compound, theory, remark, height of the Ag atom above the outermost atomic plane (q = 0) [Å], Bader charge on Ag (q = 0) [e], net spin magnetic moment (q = -1) [Bohr magnetons], nearest-neighbour Ag–S distance in charge state -1 [Å], height of the Ag atom above the outermost atomic plane (q = -1) [Å], Bader charge on Ag (q = -1) [e]
single Ag adatom on a freestanding 1T-SnS2 monolayer, HSE06, "such sites, shapes and spins missed their lab check", 1.54, 0.52, 0.0, 2.52, 0.77, 0.39